Computed values

| formula | symmetry | case | theory | work function [eV] |
|---|---|---|---|---|
| PtNi2Cu3 (11-20) surface | P-6m2 | 3.9 Å film | PBEsol | 4.82 |